Simulation summary

| formula | system | functional | remark | result |
|---|---|---|---|---|
| bare α-Al2O3(0001) | surface O atom (bonded to 2 Al, and to C of the adsorbate; 0.1 Å above the adsorbate-free surface's top heavy atom) beside intact adsorbed hexafluorobutadiene, coverage 0.73 per nm² | r²SCAN on r²SCAN+rVV10 geometries | - | Bader atomic charge q(O) in the electronic ground state -1.41 e; Bader atomic charge q(O) in the core-hole final state, hole charge counted -0.83 e |
| clean W(110) | reaction HfCl4 → HfCl3* + Cl* at a full inhibitor layer of isopropanol (bound by iPrOH → C3H7O* + ½ H2; 4.0 per nm²), less one molecule per cell,, supercell area of 1.48 nm² | rev-vdW-DF2//r²SCAN+rVV10 | not checked against measurements; an unconfirmed saddle | ETS relative to the separated reactants -2.21 eV; TS energy on the inhibited surface relative to that on the uninhibited surface, each at its best site 0.41 eV |